First-principles data

gas-phase dissociative ionization e⁻ + Ir(MeCp)(C2H4) → Ir(C2H4) + MeCp⁺ + 2 e⁻ / ωB97M-V//ωB97X-D3(BJ) (remark: not checked against measurements; a ground state's spin is unsure) / minimum energy thermochemically required for the reaction at 0 K 11.89 eV
otherwise H-passivated 4H-SiC(0001) surface with bilayer-high steps, reaction PH3(g) → PH2* + H* (dissociative adsorption; PH2 goes to the Si atom and H to the C atom) at an atom of a step's edge and the lower terrace's nearest (bare C and bare Si), 2.62 nm² cell / HSE06-D3(BJ)//r²SCAN+rVV10 (remark: r2SCAN+rVV10 missed its lab check on barriers) / activation energy with respect to the adsorbed reactant 0.10 eV / transition state energy with respect to the isolated reactants -1.72 eV / reverse reaction barrier 2.24 eV